Calculated properties

With PET-MAD-S 1.6 (machine-learned potential), we obtain for Cd2SnSe2Te (Imm2) a lowest optical-branch frequency at the BZ center (negative for an imaginary mode) of -49.10 cm-1.

Calculations on Ge3C (P3m1) with GFN1-xTB (tight binding) yield a lowest optical-branch frequency at the BZ center (negative for an imaginary mode) of -461.2 cm-1.

With SevenNet-0 (machine-learned potential), we obtain for a sheet of WVS4 (+1.6% biaxial strain in its plane) a lowest optical-branch frequency at the BZ center (negative for an imaginary mode) of 104.8 cm-1.

With DFT-PBEsol, we obtain for BaSb2O6 (No. 162) a lowest optical-branch frequency at the BZ center (negative for an imaginary mode) of 92.71 cm-1, an ε∞ (isotropic average) of 3.474, a direction-averaged n(0) of 1.864 and a ne − no of -0.144.

With PBE+D3(BJ), we obtain for SnO (Pmn21) (+0.5% uniaxial strain along [001]) a lowest optical-branch frequency at the BZ center (negative for an imaginary mode) of 95.81 cm-1.

With optB88-vdW, we obtain for 1T-HfSe2 (No. 164) ((0001)-plane biaxial strain: -3%) a lowest optical-branch frequency at the BZ center (negative for an imaginary mode) of 88.37 cm-1.

With rigid-ion Morse (force field), we obtain for SnSiO4 (P321) a lowest optical-branch frequency at the BZ center (negative for an imaginary mode) of -49.24 cm-1.

Calculations on zincblende AlN (+1.5% [111] uniaxial strain) with DFT-PBE yield a lowest optical-branch frequency at the BZ center (negative for an imaginary mode) of 623.5 cm-1, an ε∞ (isotropic average) of 4.609, a direction-averaged n(0) of 2.147 and a ne − no of 0.014. Measurements on unstrained AlN (P63mc) find a refractive index of 2.15 (at 413.3 nm). Measurements on unstrained AlN (zinc blende, F-43m) find an electronic permittivity of 4.2.

Calculations on HInO2 (No. 31) ((001)-plane biaxial strain: -2.4%) with DFT-PBE yield a lowest optical-branch frequency at the BZ center (negative for an imaginary mode) of 100.5 cm-1, an ε∞ (isotropic average) of 4.223 and a direction-averaged n(0) of 2.055.

Calculations on tin silicide (Sn2Si3) (No. 166) with PET-OMat-S (machine-learned potential) yield a lowest optical-branch frequency at the BZ center (negative for an imaginary mode) of 26.49 cm-1.

Calculations on CSiO4 (No. 216) with MACE-MPA-0+D3(BJ) (machine-learned potential) yield a lowest optical-branch frequency at the BZ center (negative for an imaginary mode) of -208.8 cm-1.

With PET-OMat-S (machine-learned potential), we obtain for Zn3SSe2 (No. 119) a lowest optical-branch frequency at the BZ center (negative for an imaginary mode) of 65.67 cm-1.

Calculations on cubic LaH2 with rev-vdW-DF2 yield a lowest optical-branch frequency at the BZ center (negative for an imaginary mode) of 801.3 cm-1.

Calculations on Co2GeSi (P21) (-1.2% uniaxial strain along [001]) with PET-MAD-S 1.6+D3(BJ) (machine-learned potential) yield a lowest optical-branch frequency at the BZ center (negative for an imaginary mode) of 123.3 cm-1.

Calculations on strontium aluminum niobium oxide (Sr2AlNbO6) (No. 123) with DFT-PBEsol yield a lowest optical-branch frequency at the BZ center (negative for an imaginary mode) of 52.20 cm-1.

With SevenNet-0 (machine-learned potential), we obtain for silver nickel fluoride (AgNiF4) (No. 65) a lowest optical-branch frequency at the BZ center (negative for an imaginary mode) of 51.45 cm-1.

Calculations on intermetallic FeCoNi (No. 44) with EAM (force field) yield a lowest optical-branch frequency at the BZ center (negative for an imaginary mode) of 155.1 cm-1.

With DFT-PBEsol, we obtain for Y2Zr2O5Se2 (No. 139) (under 4 GPa) a lowest optical-branch frequency at the BZ center (negative for an imaginary mode) of 57.93 cm-1, an ε∞ (isotropic average) of 6.084 and a direction-averaged n(0) of 2.467.

Calculations on intermetallic CuIn2 (No. 164) (under 4 GPa) with PET-MAD-S 1.6 (machine-learned potential) yield a lowest optical-branch frequency at the BZ center (negative for an imaginary mode) of 66.49 cm-1.

With PET-MAD-S 1.6 (machine-learned potential), we obtain for intermetallic LaTiAl4 (No. 191) (+1.5% [11-20] uniaxial strain) a lowest optical-branch frequency at the BZ center (negative for an imaginary mode) of 101.8 cm-1.

Calculations on ReO3-type AlF3 (initialized in Pm-3m symmetry) with DFT-PBE yield a lowest optical-branch frequency at the BZ center (negative for an imaginary mode) of 212.6 cm-1 and an ε∞ (isotropic average) of 1.901.

Calculations on Li2ZrTeO6 (No. 146) ((0001)-plane biaxial strain: -0.8%) with DFT-PBE yield a lowest optical-branch frequency at the BZ center (negative for an imaginary mode) of 164.0 cm-1, an ε∞ (isotropic average) of 4.355 and a direction-averaged n(0) of 2.087.

Calculations on B2 TiRu (Pm-3m) (+3.6% biaxial strain in the (111) plane) with DFT-PBE yield a lowest optical-branch frequency at the BZ center (negative for an imaginary mode) of 185.8 cm-1.

With r²SCAN+D3(BJ), we obtain for beta-MgCl2 ((0001)-plane biaxial strain: +1.5%) a lowest optical-branch frequency at the BZ center (negative for an imaginary mode) of 161.5 cm-1.